First-principles data

low-density amorphous structure of InGaZnO₄ at 5.53 grams per cubic centimetre, Ga atom (bonded to 4 O; 3.94 Å from the defect) at interstitial H (charge -1; as a hydroxyl; nearest metals Zn at 2.6 Å, In at 2.8 Å, Ga at 2.9 Å, Ga at 2.9 Å and In at 3.1 Å)
functional: LAK on r2SCAN geometries
remark: such values missed their lab check; a learned potential made the glass; it may ionize in a larger cell; metals trap two of the electrons, and in HSE06 such forms are almost never as stable as charge +1
⁷¹Ga quadrupole coupling constant (C_Q): -10.6 MHz